Formula  Space group  Case  Method  Magnetic moment [Bohr magnetons per atom]
hexagonal NiFe(11-20) surface  P-6m2  d_slab = 6.2 Å  PBEsol  1.7
L12 Fe3Pt(111) surface  -  d_slab = 8.6 Å  LDA  2.1
FeB4  Pnnm  (010) surface, 13.2 Å film  LDA  0.0
MgMnGe  P4/nmm  (100) surface, 9.7 Å film  vdW-DF-C09  0.8